Calculated properties

Task: estimate the rev-vdW-DF2 result for the band of the symmetric B-H stretch of BH2 bonded to two Ge (one mode per cell) at the reacting site after the step BH3(g) → BH2* + H* (at the two atoms of one dimer (bare Ge and bare Ge)) on clean Si(001)-2×1 (2.4 nm² cell) (remark: the product may have lower forms).
Answer: wave number (harmonic) 2456 cm^-1